DFT results

| Formula | Case | Functional | Remark | sum of the infrared intensities of their stretching vibrations after the step, for light polarized along the surface normal [km/mol] |
|---|---|---|---|---|
| hydrogen-terminated silicon (110) with one hydrogen atom on every surface atom | those unreacted Si-H bonds that were held in place (7 per cell) around the step Si-H* + MoO2Cl2 → Si-MoO2Cl* + HCl, computational cell 1.3 nm² in area | finite-field PBEsol | not checked against measurements; another conformer than in r2SCAN+rVV10; the product may have lower forms; each bond is taken as a local mode | 25 |
| amorphous InGaZnO₄ surface with 6.9 OH groups per nm² | those unreacted O-H bonds that were held in place (5 per cell) around the step O-Si(SiCl3)Cl2* + H2O → O-Si(SiCl3)Cl(OH)* + HCl (earlier: Si2Cl6 binds at O-H and loses Cl as HCl; SiCl3 = trichlorosilyl), computational cell 1.2 nm² in area | finite-field PBEsol | not checked against measurements; one small patch, and a learned potential made the glass; another conformer than in r2SCAN+rVV10; the product may have lower forms; each bond is taken as a local mode | 69 |